First-principles data

Compound; Space group; System; Method; Remark; net spin moment [μB/atom]
hexagonal UGa; #187; -; DFT (LDA); doubtful; 0.00
tetragonal SrCrO2; #123; (100) in-plane biaxial strain of +1%; DFT-HSE06; -; 0.00